Computed values

1. low-density a-InGaZnO4 (ρ = 5.24 g/cm³), Ga atom (bonded to 4 O; 3.33 Å from the defect) at an O vacancy holding one H (charge +1; as H on metal; the missing O was bonded to 1 In, 1 Ga and 1 Zn; nearest metals Zn at 1.8 Å, In at 2.0 Å, Ga at 2.8 Å, Zn at 3.0 Å and Zn at 3.3 Å): LAK on r²SCAN geometries (remark: such values missed their lab check; a learned potential made the glass; the structure isn't a minimum in HSE06) quadrupole coupling C_Q of ⁷¹Ga 13.5 MHz